DFT results

Task: estimate the PET-OMAD-S+D3(BJ) (machine-learned potential) result for LiSbTe2 [R-3m].
Answer: lowest Γ-point phonon frequency excluding acoustic modes (imaginary reported as negative) 67.69 cm-1

Q: What does MEAM (force field) give for L12 PtNi3 [Pm-3m] (+2% biaxial strain in the (110) plane, other dimensions held)?
A: The lowest Γ-point phonon frequency excluding acoustic modes (imaginary reported as negative) is 148.0 cm-1.

Q: What does MACE-MPA-0 (machine-learned potential) give for intermetallic Mn3Sn [Fm-3m] (remark: not the ground state)?
A: The lowest Γ-point phonon frequency excluding acoustic modes (imaginary reported as negative) is 117.0 cm-1.

Q: What does PET-OMat-S (machine-learned potential) give for HfSe [P-6m2]?
A: The lowest Γ-point phonon frequency excluding acoustic modes (imaginary reported as negative) is 209.0 cm-1.